BaIn3 [Cmcm]
functional: r2SCAN
bare intraband plasma frequency ħω_p: 3.62 eV
lowest principal unscreened plasma frequency: 3.06 eV
first (lowest) plasmon energy: 10.03 eV
localised surface plasmon Q factor (−ε1/ε2) for 633 nm light: 0.10
αs (opaque sample): 35 %
visible light transmittance of a 10 nm film: 15 %

Sr2Cu4Ge3Si [P-4m2]
functional: r2SCAN
C11: 139 GPa
C12: 42.5 GPa
C13: 60.4 GPa
C33: 133 GPa
C44: 46.3 GPa
C66: 36.4 GPa